Simulation summary

1. titanium-doped ZrO₂ in the polar Pca2_1 phase, Ti on 12.5% of cation sites, lattice-matched to the polar phase's (111) plane under +2% biaxial strain, own minimum-energy orientation, cation disorder from a single Zr₂₈Ti₄O₆₄ SQS: DFT (LDA) (remark: not checked against measurements; the polar phase is strongly distorted; the best-oriented polar phase is strongly distorted) ΔE relative to the polar Pca2_1 film 0.0 meV per formula unit
2. HfZrO₄ (hafnium zirconate) (Pc), Ga(Hf)-W(Hf) pair, polar orthorhombic phase, Hf and Zr in alternate (001) planes, charge -1, spin 1, about C1 symmetry, nucleus: Zr with 7 O at 2.08 to 2.29 Å, 3.38 Å from the atom with the most spin: DD-PBE0 on HSE06 geometries Voronoi spin population of the atom 0.007 electrons